stannite-type Cu2ZnSiSe4 / r²SCAN / static permittivity 10.7
AlGeTe (R-3m) / HSE06 + spin-orbit coupling / undoped conductivity over relaxation time (a, 600 K) 3.1e-05 ×10¹⁸ per Ω m s / undoped conductivity over relaxation time (a, 900 K) 0.0029 ×10¹⁸ per Ω m s / undoped conductivity over relaxation time (c, 600 K) 3e-05 ×10¹⁸ per Ω m s / undoped conductivity over relaxation time (c, 900 K) 0.0036 ×10¹⁸ per Ω m s